DFT results

r2SCAN+D3(BJ)-ATM gives a Br_S center (site 2 of 4) in Nb2MoVS8 [No. 187] (1 out of 24) a density of states within about 0.4 eV of the Fermi level of 0.400 states/eV per atom, a spin polarisation near the Fermi level of -25.76 %, a net spin moment of the cell of 7.013 μB and a largest spin moment on one atom of 1.023 μB. MS-PBEl predicts that a neutral In vacancy in InAlNSb [P3m1] (36-atom cell) has a density of states within about 0.4 eV of the Fermi level of 0.193 states/eV per atom. optB88-vdW gives K substituting for Ba in cubic perovskite BaMoO3 [Pm-3m] (25% K) a density of states within about 0.4 eV of the Fermi level of 0.372 states/eV per atom. r2SCAN+SOC gives a Bi_Si center (4-fold site) in Ca2MgCu4Si3 [No. 115] (1 out of 12) a density of states within about 0.4 eV of the Fermi level of 0.373 states/eV per atom. OFR2 gives a neutral C vacancy in Zr2VCN2 [P3m1] (24-atom cell) (remark: doubtful: the cells may be in different spin or electronic states, so their differences needn't come from the stated change) a density of states within about 0.4 eV of the Fermi level of 0.354 states/eV per atom. HSE06 gives a Re_Mo center (next to 12 Al) in Mo2NiAl5 [No. 123] (1 out of 8) a density of states within about 0.4 eV of the Fermi level of 0.304 states/eV per atom. AM05 gives a neutral C_i center in BaMgIn3 [No. 107] (supercell size: 25 atoms) a density of states within about 0.4 eV of the Fermi level of 0.419 states/eV per atom. r2SCAN+SOC predicts that a neutral K interstitial in K2IrBr6 [Fm-3m] (36-atom cell) has a density of states within about 0.4 eV of the Fermi level of 0.371 states/eV per atom. r2SCAN+rVV10 gives CoNi5Si6 [No. 25] a density of states within about 0.4 eV of the Fermi level of 0.259 states/eV per atom. r2SCAN gives VFe5Pd2 [No. 139] (remark: doubtful) a density of states within about 0.4 eV of the Fermi level of 0.733 states/eV per atom, a spin polarisation near the Fermi level of -37.35 % and a largest spin moment on one atom of 2.729 μB. GFN1-xTB (tight binding) gives Ge3Si3C4 [No. 44] a density of states within about 0.4 eV of the Fermi level of 0.136 states/eV per atom. SCAN+rVV10 predicts that ScPd6Pb2 [P-62m] has a density of states within about 0.4 eV of the Fermi level of 0.320 states/eV per atom. LDA predicts that a Bi_Ge center (site 2 of 3) in Ge3Sb2SeTe5 [No. 1] (1 out of 9) has a density of states within about 0.4 eV of the Fermi level of 0.350 states/eV per atom. OFR2 predicts that a Zr_Ti center in TiNb2Ru3 [No. 123] (1 out of 4) has a density of states within about 0.4 eV of the Fermi level of 0.968 states/eV per atom. HSE06 gives Ta2WAl [No. 123] a density of states within about 0.4 eV of the Fermi level of 0.410 states/eV per atom. PBEsol predicts that Ni substituting for Cu in Ta4CuGa [I422] (1 in 4) has a density of states within about 0.4 eV of the Fermi level of 0.746 states/eV per atom.